Calculated properties

[r2SCAN] lead monoselenide (PbSe) [P21/m], at 1.5 GPa (remark: doubtful): static dielectric constant ε0 = 36.9; vs experimental value: PbSe (rock salt, Fm-3m) at ambient pressure: static permittivity 210 (300 K)
[PBEsol] SrBaAsCl [R3m] (remark: doubtful): static dielectric constant ε0 = 15.9
[PBEsol] Na2Ga2OSe3 [C2]: static dielectric constant ε0 = 11.0
[PBEsol] RbAlPH [P63mc]: static dielectric constant ε0 = 8.6
[r2SCAN] Rb2AuI [R-3m]: static dielectric constant ε0 = 5.4
[r2SCAN] KRbAg2O4 [Amm2], at 2.5 GPa: static dielectric constant ε0 = 6.6
[PBEsol] In2TaNbO8 [P2], +0.75% biaxial strain in the (010) plane: static dielectric constant ε0 = 20.0
[r2SCAN] Rb2Ca2AsSb [P4mm]: static dielectric constant ε0 = 11.4
[PBEsol] NaInTe2 [C2] (remark: doubtful): static dielectric constant ε0 = 14.6
[PBEsol] CsNa2BiF6 [R3]: static dielectric constant ε0 = 7.4
[r2SCAN] Cd3Sc3As3Se2S [Cm]: static dielectric constant ε0 = 11.3
[PBEsol] Rb2PoI6 [I4/m]: static dielectric constant ε0 = 10.3
[PBEsol] TaNO [I41md]: static dielectric constant ε0 = 34.0
[PBEsol] Ag2ZrCl6 [R-3]: static dielectric constant ε0 = 11.4
[r2SCAN+D3(BJ)] Ta2O5 [Cmmm], +3% shear strain between [001] and [100] (remark: doubtful): static dielectric constant ε0 = 231.1; vs experimental value: unstrained Ta2O5 (phase not stated): static permittivity 26 (approximate)
[r2SCAN] Rb2PbZnF6 [Fm-3m]: static dielectric constant ε0 = 14.5